Crystal  System  Method  Shortest bond from adsorbate N to surface Ta [angstrom]
pyridine adsorbed on the pristine TaC(100) facet  associative (non-dissociative) adsorption at 0.78 nm⁻²  rev-vdW-DF2  2.34